Computed values

r2SCAN+rVV10 gives cesium rubidium gallium chloride (CsRbGa2Cl8) [R-3, rhombohedral] a ΔE(VB1–VB2) of 0.00 eV.

r2SCAN meta-GGA gives zirconium tin oxide (Zr3SnO8) [P-43m, cubic] a ΔE(VB1–VB2) of 0.00 eV.

r2SCAN+rVV10 predicts that β-O8P2Pb3 has a ΔE(VB1–VB2) of 0.66 eV.

r2SCAN+rVV10 gives cesium arsenide (Cs3As) [P6_3cm, hexagonal] a ΔE(VB1–VB2) of 0.00 eV.

r2SCAN+rVV10 predicts that Cl8H2RbV [P-1, triclinic] has a ΔE(VB1–VB2) of 0.14 eV.

r2SCAN+rVV10 predicts that cadmium telluride (CdTe) [I4/m, tetragonal] has a ΔE(VB1–VB2) of 0.33 eV.

r2SCAN+rVV10 gives BaYAuSeS2 [Cmcm] a ΔE(VB1–VB2) of 0.00 eV.

r2SCAN+rVV10 predicts that potassium thallium lead sulfide (KTlPbS2) [C2/m, monoclinic] has a ΔE(VB1–VB2) of 0.33 eV.

r2SCAN meta-GGA predicts that LuAg5F8 [I-4] has a ΔE(VB1–VB2) of 0.34 eV.

r2SCAN+rVV10 gives HfP2Se6 [Fdd2, orthorhombic] a ΔE(VB1–VB2) of 0.10 eV.

r2SCAN+rVV10 predicts that C22H16O2 [Pc, monoclinic] has a ΔE(VB1–VB2) of 0.24 eV.

r2SCAN meta-GGA predicts that monoclinic Cu2GeS3 [Cc, monoclinic] has a ΔE(VB1–VB2) of 0.03 eV.

r2SCAN+rVV10 gives platinum sulfide (PtS2) [R-3m, rhombohedral] a ΔE(VB1–VB2) of 0.31 eV.

r2SCAN+rVV10 predicts that C6H18I2N2 [P2_1/c, monoclinic] has a ΔE(VB1–VB2) of 0.00 eV.

r2SCAN+rVV10 gives sodium thallium chloride (NaTlCl4) [I4_1/a, tetragonal] a ΔE(VB1–VB2) of 0.00 eV.

r2SCAN+rVV10 gives HRb2SbSn [P2_1/m, monoclinic] a ΔE(VB1–VB2) of 0.90 eV.

r2SCAN meta-GGA predicts that B2F8InK [P-3, trigonal] has a ΔE(VB1–VB2) of 2.42 eV.

r2SCAN+rVV10 predicts that K6Br5Cl [C2/m] has a ΔE(VB1–VB2) of 0.00 eV.

r2SCAN meta-GGA gives cesium lithium copper hydride (Cs2LiCuH4) [Fddd, orthorhombic] a ΔE(VB1–VB2) of 0.00 eV.

r2SCAN+rVV10 gives cesium rubidium silver bromide (CsRbAg2Br4) [P4/mmm, tetragonal] a ΔE(VB1–VB2) of 0.01 eV.

r2SCAN+rVV10 gives C10H18N2O8Zn [P21/c] a ΔE(VB1–VB2) of 0.07 eV.

r2SCAN meta-GGA predicts that Cs2K4Be2O5 [C2/m] has a ΔE(VB1–VB2) of 0.03 eV.

r2SCAN meta-GGA gives Na2NiSeS [Cmc21] a ΔE(VB1–VB2) of 0.00 eV.

r2SCAN meta-GGA gives Al2GeO4F2 [Pnma] a ΔE(VB1–VB2) of 0.00 eV.

r2SCAN+rVV10 predicts that C28H26N2O4Ti [C2, monoclinic] has a ΔE(VB1–VB2) of 0.04 eV.

r2SCAN+rVV10 gives rubidium bismuth beryllium chloride (RbBiBe2Cl8) [R-3, rhombohedral] a ΔE(VB1–VB2) of 0.00 eV.

r2SCAN meta-GGA gives FO12Sc3Se4 [P6_3, hexagonal] a ΔE(VB1–VB2) of 0.00 eV.

r2SCAN+rVV10 gives Br4F2Rb2Te [C2/m, monoclinic] a ΔE(VB1–VB2) of 0.42 eV.

r2SCAN meta-GGA predicts that CaY2F8 [P4/mmm] has a ΔE(VB1–VB2) of 0.17 eV.

r2SCAN+rVV10 gives tantalum oxide (Ta2O5) [C2/m, monoclinic] a ΔE(VB1–VB2) of 0.00 eV.

r2SCAN+rVV10 gives cesium sodium beryllium chloride (Cs3NaBe2Cl8) [P-3m1, trigonal] a ΔE(VB1–VB2) of 0.00 eV.

r2SCAN+rVV10 gives Br2F10Ge [P2_1/c, monoclinic] a ΔE(VB1–VB2) of 0.00 eV.